Calculations on TlCuO (space group Cmcm, No. 63) with PBE (remark: doubtful: it relaxed to a cell whose proportions differ from the given one's by over 8%) yield a calculated lowest direct band-gap energy E_dir of 0.314 eV. With CHGNet 0.3.0 (machine-learned potential), we obtain for Pb2ZrTiO6 (space group P4/mmm) (at 5 GPa) a volume of 13 Å³ per atom. With PBEsol, we obtain for hexagonal BaBr2 a G_VRH of 13.04 GPa, a modulus of elasticity (Hill average) of 34.46 GPa, an elastic tensor component C11 of 50.36 GPa, an elastic tensor component C12 of 27.84 GPa and an elastic tensor component C13 of 22.85 GPa. With PBE0@PBE, we obtain for W2SeTe3 (space group P-6m2, No. 187) a calculated lowest direct band-gap energy E_dir of 1.639 eV.